1. CoCl2(TMEDA)/SiH2I2 thermal ALD process for CoSi on CoSi(100) with mixed Co/Si termination, doses: 10 Pa for 2 s then 100 Pa for 10 s, with 5 s purges, tmeda: tetramethylethylenediamine: a mean-field microkinetic model on optB88-vdW//rev-vdW-DF2 (worse than guessing on published processes) (remark: this model missed its lab check; growth from the precursor alone may be false; the precursor already loosens a ligand as it lands; the model has no sink for the precursor's carbon, so any that stays limits growth; some by-products' volatility is assumed; unlimited, CVD-like growth from an endless supply of gas, off the film's composition, with solid C favoured; the amount may depend on the film's assumed reach) net Co growth per cycle (400 °C) 39 atoms/nm², net Si growth per cycle (400 °C) 77 atoms/nm²
2. thermal-mode ALD of CoSi2, step 1 Co2(CO)8, step 2 SiH3N(CH3)2, on the Si-terminated CoSi2(111) growth surface, doses: 10 Pa for 2 s then 100 Pa for 10 s, with 5 s purges: a mean-field microkinetic model on r²SCAN+rVV10//rev-vdW-DF2 (worse than guessing on published processes) (remark: this model missed its lab check; growth from the precursor alone may be false; the model has no sink for the precursor's carbon, so any that stays limits growth; saturation is unsure, as dense layers rebuild the surface; no growth of CoSi2, with solid SiC favoured; that may be false, as this functional puts deposition too far uphill) net Co growth per cycle (100 °C) 0.00 atoms/nm², net Si growth per cycle (100 °C) 0.00 atoms/nm²